## clean W(110), F atom (in F3W; bonded to W) of the adsorbed product of the step WF4* → WF3* + F* (earlier: WF6 dissociates at its bond to F, then the fragment gives F to the face), adsorbed at an areal density of 0.88/nm²
r2SCAN+rVV10 results
remark: the product may have lower forms
internuclear distance of the fluorine-tungsten bond: 1.90 Å
height above the topmost non-hydrogen atom of the adsorbate-free surface: 3.9 Å

## the gas-phase protolysis SiH(CH3)2(OH) + H2O → SiH(CH3)(OH)2 + CH4
CCSD(T)//ωB97X-D3(BJ) results
remark: the same calculation in ωB97M-V missed its lab check on activation energies
activation enthalpy at 298 K relative to the separated reactants on the singlet surface: 171.0 kJ/mol

## Ga at the coincidence interface of Mo(110) with O-terminated α-quartz SiO2(0001), one solute atom per 1.19 nm², matched at 17:6 surface cells, rotated by 4.7°, SiO2 strained by -0.9% and -4.3%
PBEsol results
remark: not checked against measurements; an idealized interface, with no sites tried inside the SiO2; the partner has distorted
segregation energy at the most stable site, relative to a substitutional site in bulk Mo (negative = favorable segregation): -0.84 eV

## O interstitial in low-density amorphous InGaZnO4 (4.75 g/cm³), average over sites
HSE06 results
remark: a learned potential made the glass; not checked against measurements; it may sooner change its charge at most sites; a lower hop is often missed
lowest single-hop barrier (charge 0, the O-O bond passes to another pair of O): 1.56 eV

## amorphous GaZnO_x (Ga/Zn = 1/5), O atom (neighbours Zn at 1.87 Å (which has 4 O), Ga at 1.87 Å (3 O), Zn at 1.91 Å (4 O); 2.42 Å from the defect) at an O vacancy (charge 0; the missing O was bonded to 1 Ga and 3 Zn; nearest metals Ga at 1.5 Å, Zn at 1.6 Å, Zn at 2.7 Å, Zn at 2.8 Å and Zn at 3.1 Å), broadened by 1 eV, energy scale aligned to the experimental peak of ZnO
r2SCAN with a full core hole results
remark: such values missed their lab check; a learned potential made the glass
oxygen K-edge XAS onset (0.25 Mb cross-section threshold): 531.91 eV
center of gravity of the O K-edge absorption from 528 to 548 eV: 538.94 eV
1st peak energy in O K-XANES (of 2 peaks): 536.3 eV
absorption peak position E_peak at the O K edge (peak 2 of 2): 545.6 eV

## monoclinic HfO2(-111) hydroxylated to 2.3 bridged and 2.3 terminal OH groups/nm², C atom (bonded to 3 H and C; one of 3 alike) of intact adsorbed (2,4-dimethylpentadienyl)(ethylcyclopentadienyl)ruthenium, adsorbed at an areal density of 0.76/nm²
HSE06 ΔSCF on r2SCAN+rVV10 geometries results
remark: not checked against measurements
core-level C 1s binding-energy shift (relative to C bonded to 3 H and C in gaseous Ru(EtCp)(dmpd), C-C 1.50 Å): -0.23 eV

## Cu [Fm-3m], solute Au on the (111) surface, unreconstructed, with the B step (close-packed, with a triangular microfacet), on the vicinal (332) surface with terraces 11.7 Å wide, one Au per 7.6 Å of step, with Au attached to the step as an adatom
PBEsol results
remark: converged only to about 0.04 eV
work-function shift Δφ with respect to the clean surface: 0.05 eV

## product complex for the gas-phase ligand-exchange reaction Ta(CH3)3I2 + Al(CH3)3 → Ta(CH3)4I + Al(CH3)2I, spin multiplicity 1
ωB97X-D3(BJ) results
entropy minus the summed entropies of the isolated reactants, all at 1 bar and 298 K: -198.1 J/(mol K)
additional inter-reactant I–Al bond distance: 2.62 Å
Mayer bond order for the additional inter-reactant I-Al bond: 0.64
Hirshfeld charge of the first reactant fragment: 0.15 e

## Si(CH3)3-NHSiH3 + OH⁻ + N(CH3)4⁺ reaction (aqueous, Si-N cleavage, SiCN cluster model), explicit solvation by 3 extra waters, 1 molar etchant in preassociated form, associative channel
LC-ωPBE-D3(BJ)/SMD//B3LYP-D4 results
remark: this method missed its lab check
ΔG(separated reactants → reactant complex) at 25 °C: 24.8 kJ/mol
Gibbs energy of activation Δ‡G for TS1 measured from the isolated reactants (formation of the Si-O bond, 25 °C): 81.4 kJ/mol
Gibbs free energy change for forming the intermediate adduct from the separated reactants at 25 °C: 80.0 kJ/mol
ΔG(TS2, Si–N cleavage + H transfer) vs. separated reactants at 25 °C: 97.0 kJ/mol
relative Gibbs energy of the post-reaction complex (25 °C, separated reactants as zero): -13.0 kJ/mol

## amorphous indium gallium zinc oxide with an atomic ratio of In:Ga:Zn = 1:1:4, Ga atom (bonded to 4 O; 2.76 Å from the defect) at interstitial H (charge -1; as a hydroxyl; nearest metals Zn at 2.3 Å, Zn at 2.7 Å, Zn at 2.7 Å, Ga at 2.8 Å and In at 2.8 Å)
LAK on r2SCAN geometries results
remark: such values missed their lab check; a learned potential made the glass; metals trap two of the electrons, and in HSE06 such forms are almost never as stable as charge +1; includes a lasting rearrangement of the glass; the sign means little, as η is near 1
NQCC C_Q for Ga-71: -5.8 MHz

## bixbyite In2O3 exposing an adsorbate-free (111) plane, Cl atom (in Cl2HSi; bonded to Si; Cl-Si 2.02 Å) of reacted SiHCl3 (split into Cl2HSi (on O) and Cl (on In)), adsorbed at an areal density of 0.56/nm²
r2SCAN ΔSCF on r2SCAN+rVV10 geometries results
remark: not checked against measurements; other products may be lower
E_B(Cl 2p3/2) − E_B(Cl 2p3/2, Cl bonded to Si in SiHCl3 gas): -0.93 eV
Cl 2p3/2 BE shift, initial-state part (reference: Cl bonded to Si in gas-phase SiHCl3): 0.12 eV
Cl 2p3/2 BE shift due to final-state effects, referenced to Cl bound to Si in SiHCl3 vapor: -1.05 eV

## tetragonal SrTiO3 [I4/mcm], Tc on Ti's site, charge +3, atom: O with 1 Tc at 1.86 Å, 1 Ti at 2.16 Å and 4 Sr at 2.75 to 2.90 Å, 1.9 Å from the defect
r2SCAN ΔSCF results
remark: such values missed their lab check; less sure, as charge may have moved towards the hole
O 1s binding energy shift with respect to the corresponding site in the pristine bulk: 0.69 eV
O 1s binding energy minus its site-averaged value in the defect-free lattice: 0.70 eV
final-state relaxation contribution to the O 1s BE shift from the perfect-lattice value at the same site: -0.51 eV